First-principles data

clean (110) surface of molybdenum, reaction MoCp2H2 → C10H11Mo* + H* (by C-H scission; MoCp2H2 = bis(cyclopentadienyl)dihydridomolybdenum) at a full inhibitor layer of butanethiol (bound by BuSH → C4H9S* + ½ H2; 5.9 per nm²), less one molecule per cell,, in-plane cell area 1.54 nm², pressure of the gas 10 Pa / transition-state theory on rev-vdW-DF2//r2SCAN+rVV10 (remark: not checked against measurements; from a constrained structure, not a true saddle; the inhibitors move aside, over an unknown barrier; the top may be a constrained point on the way into the layer; with estimated vibrations) / Arrhenius parameter E_a for the rate constant from the adsorbed state at 250 °C 1.32 eV / log10 of the rate constant from the adsorbed state in s⁻¹ at 250 °C -0.7 / lg(k_rev/s⁻¹), T = 250 °C 7.8 / log10 of the reaction probability per surface collision at 250 °C -14.2
amorphous Al2O3 with 7.2 OH per nm², reaction O-H* + Mo(NMe2)4 → O-Mo(NMe2)3* + HNMe2 (Mo(NMe2)4 = tetrakis(dimethylamido)molybdenum) at a full inhibitor layer of bis(dimethylamino)dimethylsilane (bound by SiMe2(NMe2)2 + H* → SiC4H12N* + C2H7N; 1.8 per nm²), less one molecule per cell,, 1.11 nm² cell / HSE06-D3(BJ)//r2SCAN+rVV10 (remark: not checked against measurements; one patch of a glass that a learned potential made; the slab has a lower form) / adsorbed-product state energy with respect to the isolated reactants -1.48 eV
an isolated pair of neutral Ag and Hg atoms, lowest electronic state found, head-on collision, by centre-of-mass energy / scalar-relativistic CCSD(T) (remark: not checked against measurements; less sure, as one determinant describes the pair poorly) / classical turning point at 300 eV 1.010 Å
hydroxylated α-cristobalite SiO₂(101) with 4.9 single silanols per nm², reaction O-MoOCl3* + H2S → O-MoOCl2(SH)* + HCl (co-reactant's ligand exchange; following O-H* + MoOCl4 → O-MoOCl3* + HCl; the grafted Mo is bonded to one O of the surface), 1.63 nm² supercell / ωB97M-V//r2SCAN+rVV10 (remark: not checked against measurements) / energy of adsorption before reaction, with negative values for bound states -0.41 eV / E(separated products) − E(separated reactants) 0.20 eV / reaction energy from separated reactants to separated products, best site found 0.18 eV / reaction energy ΔE, separated reactants → adsorbed products (before desorption) 0.06 eV / ΔE_des of the gaseous product 0.15 eV
monoclinic HfO2 (space group P21/c), Al on Hf's site next to interstitial H, charge +1, spin 1/2, about C1 symmetry, nucleus: Hf with 7 O at 2.03 to 2.20 Å, 2.2 Å from the atom with the most spin / HSE06 (remark: a lower, rearranged state exists) / ∫(ρ↑ − ρ↓) dV over the atom's Voronoi cell -0.011 electrons / PAW-sphere p spin population of the atom -0.001 electrons / d-orbital spin population in the atom's PAW sphere -0.010 electrons
In₂O₃ with an amorphous structure, O atom (bonded to 3 In; 3.33 Å from the defect) at interstitial H (charge -1; as H on metal; nearest metals In at 1.8 Å, In at 2.0 Å, In at 2.8 Å, In at 3.2 Å and In at 3.3 Å) / r2SCAN (remark: not checked against measurements; a learned potential made the glass; usually not the lowest form at this charge; without the cell's charged background, about 0.2 eV higher per unit of positive charge; with the core hole its sign may differ) / O 1s BE shift (initial state only) vs. mean O BE of the defect-free film -0.26 eV / initial-state chemical shift of the O 1s XPS binding energy from the same atom's defect-free value -0.17 eV
layered hexagonal (held flat) Al0.83Sc0.17N with In on 12.5% of the cation sites, stress-free, one quasi-random Al34Sc8In6N48 cell / r2SCAN+rVV10 / average Bader charge per Al atom 2.51 e / average Bader charge per In atom 1.62 e / average Bader charge per Sc atom 1.89 e / average Bader charge per N atom -2.30 e
4H-SiC (space group P63mc), Be on C's site, 4H polytype, quasi-cubic (k) C site, charge -2, no free-carrier scattering, 1e20 defects/cm³, 300 K, relaxation-time approximation / PBEsol (partly with r2SCAN force constants) + T-matrix and Boltzmann transport (remark: the same calculation in r2SCAN missed its lab check on dopants that give free carriers; the defect's scattering is probably a little low; the change in the bonds probably reaches beyond the atoms calculated) / frequency at which the cumulative κ_L reaches 50% of its total 3.7 THz / phonon mean-free-path threshold below which 50% of heat conduction occurs 980 nm
sinoite (Si₂N₂O), Va_{O}–Va_{O}, charge +2, atom: Si with 3 N at 1.65 Å, 2.2 Å from the defect / r2SCAN (remark: the vacancy's electrons may be shared out unevenly) / ground-state Bader charge of Si 2.95 e / Δq_Bader(Si) relative to the pristine bulk -0.18 e
cyclo[C(CH₂CH₃)CH₂CH₂CH₂CH](ads) on Ru(101̄1) / rev-vdW-DF2 / minimum adsorbate–surface C–Ru distance 2.14 Å / d_max(C-C) within the adsorbate 1.53 Å
gas-phase dissociation ClO2F⁺ (in loosely held pieces) → ClO2 + F⁺ / ωB97M-V//ωB97X-D3(BJ) (remark: not checked against measurements) / fragmentation energy at 0 K 7.02 eV
β-Si₃N₄ (0001) slab with 6.0 surface NH₂ and 6.0 surface NH per square nanometer, etch step (*N)2(*NH)SiF + H2(g) → (*N)2SiHF···*NH2 (H2 adding across the Si-N back bond (to *NH)), 1.50 nm² supercell / HSE06-D3(BJ)//r2SCAN+rVV10 (remark: r2SCAN+rVV10 missed its lab check on barriers) / E_a from the adsorbed state 2.61 eV / apparent activation barrier relative to the separated reactants 2.56 eV / E_b,rev 0.91 eV
monoclinic YAl₃N₄ (space group Cm), Ge_{Y}, ordered structure, atoms exchanged with the bulk elements / HSE06 (remark: a hybrid suits this metal reservoir poorly; not checked against measurements) / midgap formation energy 0.78 eV / stable charge state q at midgap E_F 1 e / formation energy at the VBM for charge state +1 -1.09 eV
gas-phase reaction of a free electron with CF₃CF=CHF to produce the negative ion CF₃CFCH⁻ and one F atom, parent molecule: (Z)-1,2,3,3,3-pentafluoropropene / r2SCAN-D4//ωB97X-D3(BJ) (remark: not checked against measurements) / thermodynamic threshold (T = 0 K) 2.99 eV
cubic Ag (space group Fm3̄m), free-standing 1.9 nm thick (111) film, 8-layer slab at 300 K, current in the [101̄] direction / PBEsol + non-self-consistent spin-orbit coupling on rescaled r2SCAN geometries (remark: not checked against measurements) / ballistic conductance per unit width at E − E_F = -0.2 eV 21.6 G₀/nm / ballistic conductance per unit width at E − E_F = -0.1 eV 21.9 G₀/nm / ballistic conductance per unit width at E − E_F = +0.1 eV 22.6 G₀/nm / ballistic conductance per unit width at E − E_F = +0.2 eV 22.8 G₀/nm
cubic AlSb (space group F4̄3m), Hᵢ, charge state -1, free-carrier scattering neglected / HSE06 (partly with r2SCAN force constants) + T-matrix and Boltzmann transport (remark: the same calculation in r2SCAN missed its lab check on dopants that give free carriers; the defect's scattering is probably a little low; rough, as an atom is too loosely held to be harmonic) / defect density required to reduce the lattice thermal conductivity by 10% at 300 K 4e+18 cm^-3 / defect density required to reduce the lattice thermal conductivity by 50% at 300 K 5.6e+19 cm^-3
cubic NiAl (space group Pm3̄m), Ar trapped at a vacancy of Al, Ar with 8 Ni and 6 Al neighbors, including vacancy formation, chemical potentials from gaseous Ar and pure Al / RPBE on rescaled r2SCAN geometries (remark: not checked against measurements) / energy of solution ΔE_sol (ZPE not included) 8.16 eV / energy of solution corrected for zero-point vibrations using r2SCAN frequencies 8.19 eV
imidazole adsorbed on TiN(111), with a full layer of NH in the places of the next N, molecularly adsorbed at 1.08 per nm² / vdW-DF2 (remark: not checked against measurements; an idealized termination) / binding energy to the surface (negative if bound) -0.38 eV
gas-phase dissociation In(OEt)⁺ → In⁺ + OEt / ωB97M-V//ωB97X-D3(BJ) (remark: not checked against measurements; a structure keeps a stray imaginary mode) / fragmentation energy at 0 K 0.91 eV
free-standing (001) slab of tetragonal (P42/nmc) Hf₀.₅Zr₀.₅O₂ with 2 cation layers, Miller indices refer to a 3.6 × 3.6 × 5.2 Å cell, alternating Hf and Zr planes, clean surfaces, symmetry-constrained / HSE06 on r2SCAN+rVV10 geometries (remark: not checked against measurements) / E_rel of the parent crystal (reference: bulk monoclinic P21/c) 124.3 meV per cation
gas-phase reaction Hf(CH3O)3Cp + Si(NH2)4 → Hf(NHSi(NH2)3)(CH3O)3 + CpH, second reactant: a molecular model of an amino group; surface modeled: silicon nitride / PW6B95-D3(BJ)//ωB97X-D3(BJ) (remark: not checked against measurements; the new group bends back onto the metal, which a surface may not allow) / reaction enthalpy ΔH_r (298 K) 36.8 kJ/mol
complex of H with a Si dangling bond (three Si neighbors) in the vicinity of the Si(001)/Al₂O₃ interface, interface 1 (Al₂O₃ on the upper Si(001) face), 0.9 Å into the Si / HISS (remark: one site in one model; shallow levels aren't counted; a lower structure may be missing) / charge state of lowest formation energy over the whole Si band gap 0.00 e
gaseous BH2, name: boron dihydride / ωB97X-D3(BJ) / net Hirshfeld charge on the B atom 0.10 e / charge on each hydrogen atom by Hirshfeld partitioning -0.05 e / Hirshfeld atomic spin population of boron 0.87 / Hirshfeld spin population on each H atom 0.07
pristine aluminum (111) substrate, surface Al atom (bonded to 9 Al, and to Hf of the adsorbate; level with the adsorbate-free surface's top heavy atom; one of 3 alike) beside the adsorbed product of the step HfCl4 → HfCl3* + Cl*, adsorption density 0.91 nm⁻² / PBEsol ΔSCF on r2SCAN+rVV10 geometries (remark: its lab check passed, but had no case like this; the product may have lower forms) / binding energy of the Al 2p3/2 photoemission line (zero at the Fermi level, calibrated using one measured line) 72.51 eV / Al 2p3/2 binding energy shift relative to the substrate peak -0.13 eV
perovskite CaTiO3 with 4 Hf for Ti in 8 formula units, one quasi-random cell, stress-free, space group P1 / HSE06 on r2SCAN+rVV10 geometries (remark: not checked against measurements) / theoretical E_gap 4.55 eV
clean (110) surface of tungsten, reaction Hf(NEtMe)4 → C12H31HfN4* + H* (by C-H scission; Hf(NEtMe)4 = tetrakis(ethylmethylamido)hafnium) at a full inhibitor layer of 3-hexyne (bound by hexyne → C6H9* + ½ H2; 3.4 per nm²), in-plane cell area 1.48 nm², pressure of the gas 10 Pa / transition-state theory on optB88-vdW//r2SCAN+rVV10 (remark: not checked against measurements; with estimated vibrations) / Arrhenius parameter E_a for the rate constant from the adsorbed state at 250 °C 2.01 eV / log10 of the rate constant from the adsorbed state in s⁻¹ at 250 °C -10.0 / lg(k_rev/s⁻¹), T = 250 °C 5.4 / log10 of the reaction probability per surface collision at 250 °C -21.3
wurtzite-structure AlN with 6.25% anion-site occupancy by oxygen and 2.08% charge-compensating metal-site vacancies, (0001) thin film biaxially strained by +2%, Al₄₇N₄₅O₃ simulation cell / PBEsol (remark: not checked against measurements) / longitudinal acoustic velocity along c (open circuit) 10.09 km s⁻¹
cubic C (space group Fd3̄m), Hᵢ, charge state -1, free-carrier scattering neglected / PBEsol (partly with r2SCAN force constants) + T-matrix and Boltzmann transport (remark: the same calculation in r2SCAN missed its lab check on dopants that give free carriers; from a small supercell, whose images affect the defect strongly) / defect density required to reduce the lattice thermal conductivity by 10% at 300 K 5.6e+18 cm^-3 / defect density required to reduce the lattice thermal conductivity by 50% at 300 K 8.6e+19 cm^-3
amorphous InGaO_x (In/Ga = 1/2), In atom (bonded to 6 O; 3.66 Å from the defect) at an O vacancy (charge +2; the missing O was bonded to 2 In and 1 Ga; nearest metals Ga at 2.1 Å, In at 2.4 Å, In at 2.7 Å, Ga at 3.0 Å and Ga at 3.4 Å) / r2SCAN (remark: such values missed their lab check, which had only other elements; a learned potential made the glass) / C_Q(¹¹⁵In) 172 MHz / electric field gradient asymmetry parameter 0.45
monoclinic InGaZnO₄ (space group P2/m), Hf_{In}–Oᵢ, Ga and Zn ordered in rows, charge 0, spin 1/2, on the In site with 6 O at a mean 2.19 Å, about Cs symmetry, nucleus: Hf with 7 O at 2.08 to 2.19 Å, part of the defect, 2.08 Å from the atom with the most spin / r2SCAN on HSE06 geometries (remark: this charge is never the stable one) / ∫(ρ↑ − ρ↓) dV over the atom's Voronoi cell -0.018 electrons
reaction cyclo[CH2CH2CHCHCH]* → CpH* + H* on Si-terminated TiSi(210) (axes b < c < a) / rev-vdW-DF2 (remark: not checked against measurements) / ΔE of reaction with adsorbates at infinite separation 0.14 eV
wurtzite GaN with La on 8.33% of the cation sites, (0001) film at -3% biaxial strain, one quasi-random Ga44La4N48 cell, single domain / LDA (remark: the same calculation in r2SCAN+rVV10 missed its lab check) / effective thin-film piezoelectric coefficient d33,f (substrate-clamped, along the surface normal) 1.55 pm/V